Calculated properties

initially bare wurtzite ZnO(10-10), after replacing 4.5 O per nm² by 2 Cl each, 1.34 nm² cell by r2SCAN+rVV10 (remark: a rebuilt layer, which a real surface needn't reach; from a provisional projection) -> mean ICOHP per Cl–Zn bond, added Cl with 2 Zn neighbours -1.81 eV, average Cl–Zn ICOBI of added Cl atoms coordinated to 2 Zn 0.26
gas-phase reaction Sb(vinyl)3 → Sb(vinyl)2 + vinyl by a collision-limit estimate on ωB97M-V//PBE0-D3(BJ) (remark: not checked against measurements) -> log10 k<sub>∞</sub> (s⁻¹), upper bound, 200 °C -10.6, log10 k<sub>∞</sub> (s⁻¹), upper bound, 300 °C -5.4, log10 k<sub>∞</sub> (s⁻¹), upper bound, 400 °C -1.9
isolated neutral H–Ru diatomic system, energies in the center-of-mass system, classical scattering by the repulsive branch of the lowest state identified by scalar-relativistic Hartree-Fock (remark: not checked against measurements) -> transport cross section at 100 eV 1.06 Å², transport cross section at 300 eV 0.515 Å², transport cross section at 1000 eV 0.179 Å², transport cross section at 3000 eV 0.0567 Å²
non-crystalline InGaZnO<sub>4</sub>, mean spectrum of 8 random O atoms, melt-quench model no. 5, without defects, 1 eV smearing, energy calibration from the experimental ZnO peak position by r2SCAN with half a core hole (remark: such values missed their lab check; a learned potential made the glass) -> O K-edge onset energy (σ = 0.25 Mb) 532.07 eV, normalized first moment of the O K-edge XAS spectrum over 528–548 eV 538.85 eV, energy position of peak 1 of 2 in the O K-edge X-ray absorption near-edge structure 535.1 eV, position of the 2nd of 2 oxygen K-edge absorption peaks 538.6 eV
the gas-phase dissociation MoCp2F2⁺ → MoCp2F + F⁺ by ωB97M-V//ωB97X-D3(BJ) (remark: not checked against measurements) -> ΔE<sub>diss</sub>(0 K) 14.94 eV
clean (110) facet of Mo, reaction [C4H7O]* + HfCl4 → Cl* + [C4H7O]HfCl3* at a full inhibitor layer of butanal (bound by butanal → C4H7O* + ½ H2; 5.9 per nm²), 1.54 nm² supercell by r2SCAN+rVV10 (remark: not checked against measurements; a higher saddle may lie on the way; an unconfirmed saddle) -> TS energy relative to separated reactants 1.25 eV, transition-state energy relative to the adsorbed state 1.76 eV
reaction 1/2 [RhCl3]2(g) + 3 SiH3Cl(g) → RhSi(s) + 2 SiHCl3(g) + 7/2 H2(g) by CCSD(T) with measured sublimation enthalpies and rev-vdW-DF2's formation energy of the solid -> reaction enthalpy at 298 K -6.94 eV
isolated TiO<sub>2</sub>(100) slab of 8 cation layers cleaved from bulk anatase (I41/amd), 2×1 slab model with a 72 Å² cross section, 4 HF added to each of its two faces by PBEsol on r2SCAN+rVV10 geometries (remark: not checked against measurements; these methods wrongly put other TiO2 phases below rutile) -> excess energy over bulk rutile (space group P42/mnm) and isolated HF at 0 K -188.1 meV per cation, bulk transformation energy from rutile (P42/mnm) to the polymorph from which the slab was cut -63.4 meV per cation
isolated Ru adatom on Cu(100) whose top layer contains Pt at a fraction of 1/4 by RPBE (remark: not checked against measurements; a lower route may have been missed; the adatom is metastable, as it's lower once it enters or rearranges the surface; the added element's arrangement is assumed) -> hopping diffusion barrier E<sub>hop</sub> along the lowest-barrier direction 0.817 eV, adatom–surface atom exchange barrier, E<sub>ex</sub> 0.687 eV
Si(111) surface with each topmost Si atom bonded to one H atom, etch step (*Si)3Si(OH) + HF(g) → (*Si)2SiF(OH) + *SiH (HF breaking the Si-Si back bond), 1.15 nm² surface cell by rev-vdW-DF2//r2SCAN+rVV10 (remark: r2SCAN+rVV10 missed its lab check on barriers) -> ΔE‡ relative to the adsorbed reactants 1.77 eV, barrier height relative to the separated reactants 1.35 eV, reverse activation energy 1.79 eV
Si-Si bond cleavage in SiH(SiH<sub>3</sub>)F-SiH<sub>3</sub> (a cluster model of silicon) by OH⁻ in aqueous solution, extra explicit waters: 3, etchant: 1 M, mechanism: associative by LC-ωPBE-D3(BJ)/SMD//B3LYP-D4 (remark: this method missed its lab check; in ωB97M-V/SMD it lies below a neighboring minimum, so is no barrier from that side) -> G<sub>rel</sub> of the 1st TS (Si–O formation with 2-fold H transfer, 25 °C, separated reactants as reference) 32.8 kJ/mol, TS3 free energy referenced to the free reactants (H transfer, 25 °C) 8.4 kJ/mol
free-standing (112) slab of tetragonal (P42/nmc) HfO<sub>2</sub> with 8 cation layers, orientation given for a 3.6 × 3.6 × 5.2 Å bulk cell, each surface carrying 1 adsorbed HF per 36 Å² by one-shot HSE06 on r2SCAN+rVV10 orbitals and geometries (remark: not checked against measurements; it may have no barrier to the lower form; only metastable) -> specific surface energy (mean of both faces, relative to the crystal and free HF at 0 K) 0.35 J m⁻², relative energy ΔE taking the bulk m-phase (P21/c) and isolated HF at 0 K as zero 253.7 meV per cation, ΔE per adsorbed HF with respect to the clean film (negative when adsorption is favored) -3.057 eV
polar o-phase (Pca21) ZrO<sub>2</sub> (101) film with 8 layers of metal ions and vacuum on both sides, P ∥ c, 2 × (O → 2 F) per face, 37 Å² cell by r2SCAN+rVV10 (remark: not checked against measurements; it may have no barrier to the lower form; only metastable) -> (d_7,8 − d<sub>bulk</sub>)/d<sub>bulk</sub> for cation planes numbered from the +P face 0.2 %
H-covered InP(001)-2×2, reaction Mg(C5H5)2(g) + H* → MgC5H5* + C5H6(g) (exchange with a surface group; the molecule's C atom bonds to the surface group's H atom, and the rest of the molecule stays on the surface) at a surface P atom, one H on each dimer, 1.39 nm² cell by transition-state theory on r2SCAN+rVV10 (remark: not checked against measurements; the products lie above the transition state) -> log10 of the surface reaction rate constant in s⁻¹, starting from the adsorbed state, at 400 °C 7.8, log10 of the surface reaction rate constant in s⁻¹, starting from the adsorbed state, at 550 °C 8.7, log10 of the surface reaction rate constant in s⁻¹, starting from the adsorbed state, at 700 °C 9.3
gas-phase dissociative electron attachment e⁻ + toluene → C7H7⁻ (SMILES Cc1[c]cccc1) + H by B2GP-PLYP-D3(BJ)//ωB97X-D3(BJ) (remark: not checked against measurements) -> reaction threshold energy from thermochemistry at 0 K 3.69 eV
isolated neutral S–Sc diatomic system, energies in the center-of-mass system, classical scattering by the repulsive branch of the lowest state identified by scalar-relativistic CCSD(T) (remark: not checked against measurements; less sure, as one determinant describes the pair poorly) -> transport cross section at 100 eV 3.30 Å², transport cross section at 300 eV 1.95 Å², transport cross section at 1000 eV 0.878 Å², transport cross section at 3000 eV 0.384 Å²
α-cristobalite SiO<sub>2</sub>(101) surface with 4.9 single silanol groups per nm², O atom (in C2H6InO3; bonded to C and O) of the adsorbed product of the step O-InMe2* + O3 → O-InMe(CH2-OOOH)* (earlier: InMe3 binds at O-H and loses Me as CH4), surface concentration Γ = 0.61 nm⁻² by HSE06 ΔSCF on r2SCAN+rVV10 geometries (remark: its lab check passed, but had no case like this; the product may have lower forms) -> O 1s core ionization energy (relative to the vacuum level of the surface with no adsorbate, calibrated using one experimental peak) 539.30 eV, O 1s binding energy shift relative to the substrate peak 1.35 eV
SiC (space group F-43m), recoiling C atom, bonded to 4 Si, 184-atom cell at 0 K, kicked about 3° off [110], 33° from pointing at a bonded neighbour, on a line that passes 0.2 Å from the C atom 3.1 Å ahead, one trajectory after a recoil of 24.8 eV by RPBE on r2SCAN geometries (remark: not checked against measurements) -> total formation energy of the relaxed residual defects 7.03 eV
isolated neutral C–Ta diatomic system, lowest-lying state found, measured from the free-atom dissociation limit by scalar-relativistic r2SCAN (remark: not checked against measurements; lacks spin-orbit coupling, which matters here) -> interaction energy at a separation of 0.8 Å 120.3 eV, interaction energy at a separation of 0.9 Å 69.02 eV, interaction energy at a separation of 1 Å 38.88 eV, interaction energy at a separation of 1.1 Å 20.74 eV, interaction energy at a separation of 1.2 Å 9.599 eV, interaction energy at a separation of 1.3 Å 2.761 eV
a single Ir adatom at an A step (with a square microfacet), with In in every second site of its edge, of Ir(111) by transition-state theory on RPBE with r2SCAN+rVV10's prefactor (remark: the same calculation in r2SCAN+rVV10 missed its lab check on barriers; the adatom is metastable, as it's lower once it enters or rearranges the surface; the added element's arrangement is assumed; the prefactor is assumed, and may be tenfold off; only a scale, as the barrier is under 3 kT) -> frequency per pathway of exchange descent at the step edge at 400 °C 2.4e+11 s⁻¹
GeSi<sub>3</sub> (space group P-4m2), I at the Ge position, alloy with an ordered atomic arrangement by r2SCAN with HSE06 band edges (remark: a charge may not be stable; this method missed its lab check) -> trap level E<sub>t</sub> − E<sub>v</sub> (2+/+) 0.27 eV, trap depth E<sub>c</sub> − E<sub>t</sub> (2+/+) 0.66 eV
β-Si<sub>3</sub>N<sub>4</sub>(0001) with NH<sub>2</sub> and NH coverages of 6.0 and 6.0 nm⁻², band of the Mo-N stretch of N bonded to Mo and Si (mixed with the twist of NH2 bonded to two Si; Si-N stretch of N bonded to Mo and Si; one mode per cell) at the reacting site before the step N-MoF5* + N2H4 → N-MoF4(NHNH2)* + HF (earlier: MoF6 binds at N-H and loses F as HF; one surface proton had also moved), cell area 1.5 nm² by GGA-PBEsol -> mean bond distance of the stretching bonds 1.784 Å
gas-phase abstraction Al(CH3CH(CH3)O)(CH3)2 + CH3 → Al(CH3C(CH3)O)(CH3)2 + CH4 by transition-state theory with Eckart tunneling on ωB97M-V//ωB97X-D3(BJ) -> log10 of the fraction of collisions leading to reaction at 100 °C (high-pressure limit) -8.2, log10 of the fraction of collisions leading to reaction at 200 °C (high-pressure limit) -7.4, log10 of the fraction of collisions leading to reaction at 300 °C (high-pressure limit) -6.8, log10 of the fraction of collisions leading to reaction at 400 °C (high-pressure limit) -6.4
isolated neutral Al–Bi diatomic system, lowest state identified, atoms colliding head-on, vs. initial relative kinetic energy by scalar-relativistic CCSD(T) (remark: not checked against measurements; lacks spin-orbit coupling, which matters here) -> closest-approach distance at 1 eV 1.992 Å, closest-approach distance at 3 eV 1.861 Å, closest-approach distance at 10 eV 1.634 Å, closest-approach distance at 30 eV 1.371 Å, closest-approach distance at 100 eV 1.074 Å
reaction Ru(C6H6)(chd)* → Ru(chd)* + C6H6* on Ru(0001) precovered with 3.8 NH per nm², 1.59 nm² cell, chd: 1,3-cyclohexadiene by rev-vdW-DF2 (remark: this method missed its lab check on clean surfaces' barriers; the path may rise further; any barrier to entering the layer is left out; only an estimate, as no saddle converged) -> E<sub>a</sub>,app (from the gas-phase reactant) -0.17 eV
a-InGaZnO (In:Ga:Zn = 1:1:2), O atom (neighbours Zn at 1.88 Å (which has 4 O), Zn at 2.02 Å (3 O), Zn at 2.05 Å (4 O), In at 2.24 Å (5 O); 2.55 Å from the defect) at interstitial H (charge 0; as H on metal; nearest metals Zn at 1.6 Å, Zn at 2.1 Å, Zn at 2.8 Å, Zn at 3.2 Å and In at 3.3 Å) by HSE06 on r2SCAN geometries (remark: a learned potential made the glass; the structure isn't a minimum in HSE06; this form is never the stable one in HSE06) -> integrated s spin density within the atom's PAW sphere 0.006 electrons, α minus β p-electron population in the atom's PAW sphere 0.137 electrons
GeLuPd<sub>2</sub> (space group Pnma), r2SCAN-relaxed structure, c < b < a by r2SCAN with spin–orbit coupling + Boltzmann transport with a constant relaxation time (remark: the same calculation in r2SCAN missed its lab check on Hall coefficients for a constant mean free path) -> low-field Hall coefficient R<sub>0</sub> for H ∥ a at T = 295 K -10.9 ×10⁻¹⁰ m³/C, ordinary R<sub>H</sub> (B ∥ b, B → 0, 295 K) -5.05 ×10⁻¹⁰ m³/C, low-field ordinary R<sub>H</sub> (295 K, H ∥ c) -7.53 ×10⁻¹⁰ m³/C, direction-averaged ordinary low-field Hall coefficient R<sub>H</sub> at 295 K (negative for electrons) -7.84 ×10⁻¹⁰ m³/C
a single Nb adatom on Nb(110) by transition-state theory on PBEsol with r2SCAN+rVV10's prefactor (remark: the same calculation in r2SCAN+rVV10 missed its lab check on barriers; functionals disagree on its spin) -> hopping rate per path in the easiest direction at 25 °C 1.8e+07 s⁻¹, hopping rate per path in the easiest direction at 100 °C 1.8e+08 s⁻¹, hopping rate per path in the easiest direction at 250 °C 2.5e+09 s⁻¹, hopping rate per path in the easiest direction at 400 °C 1.1e+10 s⁻¹
0.781 at.% Sn-substituted Ge (Fd-3m, impurity density 3.4×10²⁰ cm⁻³), periodically repeated neutral dopants, lattice constants fixed at the undoped r2SCAN values, no SOC, L-point conduction band edge by HSE06 on r2SCAN geometries (remark: not checked against measurements) -> change in VBM energy due to doping, with the host atom cores as reference 0.010 eV, spectral weight retained by the valence band edge 99 %, percentage contribution of tin to the valence band maximum (VBM) 1.3 %, ΔE<sub>C</sub> on doping (host-core aligned) 0.008 eV, retained spectral weight at the conduction band minimum (CBM) 99 %, Sn contribution to the conduction band minimum 0.5 %
HfCl4 adsorbed on amorphous Ta2O5 with 4.7 OH per nm², coverage 0.79 per nm², intact by r2SCAN+rVV10 (remark: distant slab atoms move, so it may depend on the cell's size; one small patch, and a learned potential made the glass; the surface is metastable, as it has a lower form) -> shortest adsorbate–surface Cl–Ta distance 2.62 Å, shortest adsorbate–surface Hf–O distance 2.13 Å, shortest hydrogen bond donated by surface O-H groups, H···Cl distance 2.25 Å, largest Hf-Cl bond length change upon adsorption 0.265 Å
amorphous Al<sub>2</sub>O<sub>3</sub> surface with OH at an areal density of 7.2 nm⁻², Si atom (in Br3Si; bonded to 3 Br, and to O of the surface) of reacted SiBr4 (split into Br3HOSi (with OH from the slab, with no bond to the surface) and Br (on Al)), surface concentration Γ = 0.90 nm⁻² by r2SCAN ΔSCF on r2SCAN+rVV10 geometries (remark: not checked against measurements; one small patch, and a learned potential made the glass; the surface is metastable, as it has a lower form; other products may be lower) -> Si 2p3/2 XPS peak shift in binding energy, referenced to Si with 4 bonded Br neighbours in SiBr<sub>4</sub> vapour -1.50 eV, initial-state contribution to the silicon 2p3/2 chemical shift from silicon with 4 bonded bromine neighbours in SiBr<sub>4</sub> vapour -1.01 eV, electronic relaxation part of the silicon 2p3/2 XPS shift, referenced to Si attached to 4 Br in SiBr<sub>4</sub> vapour -0.49 eV
scission of surface-bound Al(CH<sub>3</sub>)<sub>3</sub> into surface-bound Al(CH<sub>3</sub>)<sub>2</sub> and CH<sub>3</sub> on the Al/Ni termination of NiAl(110) by harmonic transition-state theory on r2SCAN+rVV10//rev-vdW-DF2 (remark: the same calculation in rev-vdW-DF2 missed its lab check on barriers) -> log10 of the forward rate coefficient in s⁻¹ at 200 °C 12.6, log10 of the forward rate coefficient in s⁻¹ at 300 °C 12.6, log10 of the forward rate coefficient in s⁻¹ at 400 °C 12.7, log10 of the reverse rate constant in s⁻¹ at 300 °C, per site at unit coverages 9.6, log10 of the reaction probability per gas-surface collision at 300 °C 0.0